Calculated properties

| Formula | System | Theory | Remark | Result |
|---|---|---|---|---|
| ligand redistribution MoO2(C2H5)Br(g) + Zn(C2H5)2(g) → MoO2(C2H5)2(g) + Zn(C2H5)Br(g) | - | PBE0-D3(BJ)//ωB97X-D3(BJ) | not checked against measurements | ΔHr(T = 298 K) -38.7 kJ/mol |
| an N vacancy with added H near the interface of Si3N4 on Si(001) | 3.7 Å into the amorphous Si3N4 from interface 1 | DFT-r2SCAN | one site in one model; not checked against measurements | H binding energy (positive if bound) relative to interstitial H 4.3 Å into amorphous Si3N4, Fermi level at the VBM of Si 0.32 eV; energy gained by binding H, relative to interstitial H 4.3 Å into a-Si3N4, for EF at the centre of the Si gap 0.86 eV; H binding energy (positive if bound) relative to interstitial H 4.3 Å into amorphous Si3N4, Fermi level at the CBM of Si 0.99 eV |